{"formula": "TcCrSr₂O₆", "sg": "R-3", "xc": "r²SCAN linear response", "linear-response magnon bandwidth W [meV]": 195, "θ_CW (linear response) [K]": 684, "mean-field T_C from linear-response exchange parameters [K]": 684}
{"formula": "CoO (cobalt(II) oxide)", "sg": "C2/m", "xc": "r²SCAN linear response", "remark": "probably too high", "linear-response magnon bandwidth W [meV]": 116}
{"formula": "BiOsO4", "sg": "Cmcm", "xc": "r²SCAN linear response", "linear-response magnon bandwidth W [meV]": 396, "θ_CW (linear response) [K]": -649, "magnon velocity from linear response [km s⁻¹]": 119.4, "linear-response MFA antiferromagnetic transition temperature T_N [K]": 1216}
{"formula": "Cu₂Nd₂O₅", "sg": "Pbam", "xc": "r²SCAN linear response", "linear-response magnon bandwidth W [meV]": 386, "θ_CW (linear response) [K]": -231, "magnon velocity from linear response [km s⁻¹]": 138.3, "linear-response MFA antiferromagnetic transition temperature T_N [K]": 418}
{"formula": "Mg2FeReO6", "sg": "R3", "xc": "r²SCAN linear response", "linear-response magnon bandwidth W [meV]": 161, "θ_CW (linear response) [K]": 783, "mean-field T_C from linear-response exchange parameters [K]": 783, "spin wave stiffness coefficient calculated by the linear-response method [meV Å²]": 792}
{"formula": "Cu₂La₃O₇", "sg": "Cmcm", "xc": "r²SCAN linear response", "linear-response magnon bandwidth W [meV]": 503, "θ_CW (linear response) [K]": -197, "magnon velocity from linear response [km s⁻¹]": 146.7, "linear-response MFA antiferromagnetic transition temperature T_N [K]": 741}